First-principles data

r²SCAN gives In4AgLiSe6I2 (#1) (remark: doubtful: it includes the strain energy of another functional's geometry) a formation enthalpy of -0.76 eV atom⁻¹.